Calculated properties

| formula | symmetry | theory | result |
|---|---|---|---|
| magnesium acetylide (MgC$_{2}$) | P4$_{2}$/mnm, no. 136 | HSE06 | calculated band-gap energy 3.77 eV |
| KHg$_{2}$RhF$_{8}$ (potassium mercury rhodium fluoride) | P2/m, no. 10 | r2SCAN shifted to the HSE06 gap | calculated onset–gap separation (E$_{onset}$ − E$_{gap}$) 0.37 eV; direct-transition absorption onset at α = 10 × 10⁴ cm⁻¹ 3.67 eV; optical absorption coefficient for vertical transitions at a wavelength of 589 nm 0.00 per μm; limiting efficiency of a 0.5-micrometre-thick solar cell based on the direct absorption spectrum 5.8 % |
| CsScNpS$_{5}$ (cesium scandium neptunium sulfide) | Cmcm, no. 63 | r2SCAN+rVV10 | modulus of the Np atomic spin moment with SO coupling 2.78 Bohr magnetons; net spin magnetic moment including spin–orbit interaction 2.88 μB per formula unit |
| Li$_{3}$FeV(PO$_{4}$)$_{2}$(OH)$_{2}$ | P1, no. 1 | r2SCAN+U | avg. Bader charge (Li) 0.91 e; avg. Bader charge (Fe) 1.53 e; avg. Bader charge (V) 2.03 e; avg. Bader charge (H) 0.59 e; avg. Bader charge (P) 3.88 e; avg. Bader charge (O) -1.52 e |
| Y$_{2}$Te$_{2}$S | Ibam, no. 72 | r2SCAN+rVV10 | elastic tensor component C$_{44}$ 14.5 GPa; elastic tensor component C$_{55}$ 25.0 GPa; elastic tensor component C$_{66}$ 17.6 GPa |
| KLiPuBr$_{6}$ (potassium lithium plutonium bromide) | P-31c, no. 163 | r2SCAN+U | cell volume per atom 35.1 Å^3/atom |
| intermetallic Pd$_{8}$GaSn$_{2}$ | Immm, no. 71 | r2SCAN | calculated band-gap energy 0.00 eV |
| Cs$_{3}$RbZn$_{2}$F$_{9}$ (cesium rubidium zinc fluoride) | P-3m1, no. 164 | r2SCAN | F 2p electron count per atom (filled states) 5.8; F 2p-band center vs. E$_{F}$ (occupied states) -1.68 eV |
| intermetallic La$_{2}$RuAl | P6$_{3}$cm, no. 185 | r2SCAN | absorptive part of the interband relative permittivity at 3 eV 17; absorptive part of the interband relative permittivity at 5 eV 7.6 |
| Sr8Ag | I4/mmm | r2SCAN | avg. Bader charge (Sr) 0.29 e; avg. Bader charge (Ag) -2.10 e |
| FrAgS (francium silver sulfide) | Cmcm, no. 63 | HSE06 | calculated band-gap energy 2.72 eV |
| B2 ScPt | - | r2SCAN | absorptive part of the interband relative permittivity at 0.5 eV 4.0; absorptive part of the interband relative permittivity at 0.75 eV 2.4; absorptive part of the interband relative permittivity at 1 eV 8.7; absorptive part of the interband relative permittivity at 1.25 eV 7.3; absorptive part of the interband relative permittivity at 1.5 eV 6.4; absorptive part of the interband relative permittivity at 2 eV 6.4 |